{"compound": "Hg3SiS2F6", "space_group": "P-3m1", "method": "HSE06+D3", "formation energy per atom [eV/atom]": -1.95}
{"compound": "Ba6N12TaTi4Zr", "space_group": "P21/m", "method": "DFT (r2SCAN)", "formation energy per atom [eV/atom]": -1.49}